Calculated properties

compound  symmetry  system  functional  remark  result
InSb(111)A/cubic ZrO2(111) interface  -  -  r2SCAN+rVV10  -  interface dipole 0.69 eV
ScMnFeSi2  I-4m2  -  r2SCAN with spin–orbit coupling  -  orbital moments (spins along c, Mn) 0.019 μB; orbital moments (spins along c, Fe) 0.048 μB; orbital moments (spins along a, Sc) -0.009 μB; orbital moments (spins along a, Mn) 0.023 μB; orbital moments (spins along a, Fe) 0.045 μB
Cu3Mn2O8  P-1  -  r2SCAN meta-GGA  -  fastest magnon speed 38 km/s; slowest magnon speed 9.4 km/s
BaSnF6  R-3  La(Ba) center, in the growth that favours it most  r2SCAN with HSE06 band edges  -  formation energy with Fermi level at valence band top (charge +1) -4.53 eV; formation energy with Fermi level at valence band top (charge -1) 8.31 eV
Cu2HgSiTe2S2  C2  -  r2SCAN meta-GGA  -  rms displacement at 298 K (Cu, a) 0.132 Å; rms displacement at 298 K (Cu, b) 0.131 Å; rms displacement at 298 K (Cu, c) 0.132 Å; rms displacement at 298 K (Hg, a) 0.139 Å; rms displacement at 298 K (Hg, b) 0.139 Å; rms displacement at 298 K (Hg, c) 0.147 Å
Bi2Si2O7  C2/m  vanadium on the Bi site, in the growth that favours it most  r2SCAN with HSE06 band edges  -  formation energy with Fermi level in mid gap 0.65 eV
Bi6MgO8(SO4)2  C2  Fe(Mg) center, in the growth that favours it most  r2SCAN with HSE06 band edges  -  formation energy with Fermi level in mid gap -0.29 eV
SrMgAuZn2  Imm2  197Au Mössbauer spectrum  r2SCAN meta-GGA  -  quadrupole splitting (Au) -1.80 mm/s; field gradient Vzz (Au) -15.7 ×10²¹ V/m²; field gradient's asymmetry (Au) 0.72
cation-ordered rock salt Li3NbO4  -  W(Nb) center, in the growth that favours it most  r2SCAN with HSE06 band edges  -  formation energy with Fermi level at valence band top (charge +1) -3.64 eV; formation energy with Fermi level at valence band top (charge 0) 0.90 eV; formation energy with Fermi level at valence band top (charge -1) 5.83 eV
C2H13B11KNO  C2/m  at 300 K  r2SCAN+rVV10  -  lattice thermal conductivity 0.51 W/(m K); isotopically pure lattice thermal conductivity 0.51 W/(m K); lattice thermal conductivity in 100 nm grains 0.48 W/(m K); lattice thermal diffusivity 0.31 mm²/s; heat capacity weighted anharmonic linewidth percent of frequency 3.9
HfRhPt6  P4/mmm  -  r2SCAN with spin–orbit coupling  -  magnetic anisotropy constant 1.24 MJ/m³; magnetic anisotropy energy 0.96 meV per magnetic atom
Li2CeBiS4  P2/m  -  HSE06 hybrid DFT  -  calculated band gap 2.44 eV
interface of CdSe with InP1−xSbx (x = 0.3125) on InAs0.9375Sb0.0625(110)  -  -  HSE06 with spin–orbit coupling  -  calculated second layer's gap 0.534 eV
Sr2Ag3Au2  C2/m  -  r2SCAN meta-GGA  -  quadrupole coupling size (Au) 299 MHz; highest NQR line (Au) 153 MHz
TlAuCl4  C2/c  197Au nuclear gamma resonance (NGR) spectrum  r2SCAN+rVV10  -  quadrupole splitting (Au) 0.39 mm/s; field gradient Vzz (Au) 3.47 ×10²¹ V/m²; field gradient's asymmetry (Au) 0.60
MgCoSi2O6  C2/c  -  r2SCAN+U shifted to the HSE06 gap  -  refractive index at 589 nm (at 24° from a) 1.71; refractive index at 589 nm (at 36° from c) 1.73; refractive index at 589 nm (along b) 1.73
C3H8Cl5N2NaO2Os  P-1  189Os nuclear gamma resonance (NGR) spectrum  r2SCAN+rVV10  -  quadrupole coupling (Os) 30.19 mm/s; field gradient Vzz (Os) 42.4 ×10²¹ V/m²; field gradient's asymmetry (Os) 0.33
C14H16N2O8Zn  P-1  -  r2SCAN with spin–orbit coupling  -  undoped Seebeck coefficient (900 K) 489 μV/K
PdV4S8  P6_3/mmc  -  r2SCAN with spin–orbit coupling  -  magnetic anisotropy constant -0.087 MJ/m³; magnetic anisotropy energy -0.12 meV per magnetic atom
SrZr4(PO4)6  R-3  at 300 K  r2SCAN meta-GGA  -  frequency below which heat is carried in 100 nm grains (50%) 84 cm-1; frequency below which heat is carried in 100 nm grains (90%) 285 cm-1
Fe5Se4  I4/m  -  r2SCAN with spin–orbit coupling  -  magnetic anisotropy constant 0.48 MJ/m³; magnetic anisotropy energy 0.092 meV per magnetic atom
Mg3Au2Ga2  Cmmm  197Au nuclear gamma resonance (NGR) spectrum  r2SCAN meta-GGA  -  quadrupole splitting (Au) -0.82 mm/s; field gradient Vzz (Au) -7.68 ×10²¹ V/m²; field gradient's asymmetry (Au) 0.15
BaCa2Ag2  I4/mmm  -  r2SCAN meta-GGA  -  states at the Fermi level per eV per atom of its element (Ba 5d) 0.63; states at the Fermi level per eV per atom of its element (Ca 3d) 0.43; states at the Fermi level per eV per atom of its element (Ag 4d) 0.023
CrNb4S8  P6_3/mmc  Va(Nb) (q = 0) center, site 2b at 0 0 0.25, Nb-rich  r2SCAN meta-GGA  -  unrelaxed formation energy 5.81 eV
K2SrP2O6  C2/m  at 300 K  r2SCAN meta-GGA  -  lattice thermal conductivity (a) 2.2 W/(m K); lattice thermal conductivity (b) 1.8 W/(m K); lattice thermal conductivity (c) 2.0 W/(m K)
FrCuBr3  I4/mmm  -  r2SCAN+rVV10 shifted to the HSE06 gap  -  direct absorption at 589 nm 22 per μm
InVMo2O8  P-3m1  -  r2SCAN with spin–orbit coupling  -  orbital moments (spins along [−0.07 −0.14 1], V) -0.038 μB
PtCuAg2  P4mm  -  r2SCAN meta-GGA  -  field gradient Vzz (Pt) 5.39 ×10²¹ V/m²; field gradient's asymmetry (Pt) 0.00
Ba2CaPd3O6  Fmmm  K on Ba's site, site 8h at 0 0.23 0, in the growth that favours it most  r2SCAN with HSE06 band edges  further charges may be stable  formation energy with Fermi level in mid gap -0.32 eV
VCr  Imma  -  r2SCAN meta-GGA  -  elastic constant (C66) 33.9 GPa
PbHgTeO6  P-31c  -  r2SCAN meta-GGA  -  field gradient Vzz (Hg) 0.53 ×10²¹ V/m²; field gradient's asymmetry (Hg) 0.00; quadrupole coupling size (Hg) 4.94 MHz; highest NQR line (Hg) 2.47 MHz
α-quartz BeF2  -  at 300 K  r2SCAN meta-GGA  -  frequency below which heat is carried (50%) 83 cm-1